Formula	Space group	Case	Functional	Remark	Specific surface energy [J/m2]
orthorhombic bismuth vanadate	-	(010) slab, thickness t = 5.9 Å	rMS-RPBEl	doubtful: it includes the strain energy of another functional's geometry	0.12
Ru<sub>4</sub>CuAl<sub>5</sub>	P4/mmm	(110) slab, thickness t = 8.5 Å	PET-OMAD-S (machine-learned potential)	-	2.16
CaWO4	P2/c	(010) surface, 17.3 Å film	HSE06	-	0.35
YZrN<sub>2</sub>	R-3m	(11-20) slab, thickness t = 13.2 Å	r2SCAN	-	2.59
ullmannite-type IrSbSe	P213	(001) surface, 6.2 Å film	r2SCAN	-	1.10
PbS (lead sulfide)	P2<sub>1</sub>/m	(010) slab, thickness t = 6.0 Å	PBEsol	-	0.42
TaMo<sub>2</sub>	P4/mmm	(110) slab, thickness t = 4.5 Å	PBEsol	-	3.06
K<sub>2</sub>HgSnSe<sub>4</sub>	I-42m	(100) slab, thickness t = 12.0 Å	vdW-DF-cx	doubtful: it includes the strain energy of another functional's geometry	0.33
SrZn<sub>2</sub>	P6<sub>3</sub>/mmc	(10-10) slab, thickness t = 15.0 Å	r2SCAN	doubtful: it includes the strain energy of another functional's geometry	0.55
Nb2WMoC4	P3m1	(11-20) surface, 5.9 Å film	r2SCAN	-	3.08
CuMoO4-III	P-1	(010) surface, 9.7 Å film	PBEsol	not the ground state	0.81
ordered K<sub>0.5</sub>Na<sub>0.5</sub>HgBr<sub>3</sub>	R-3	(11-20) slab, thickness t = 7.1 Å	r2SCAN	doubtful: the cells may differ in a second way, such as a distortion that only some of them made, so their differences needn't come from the stated change	0.08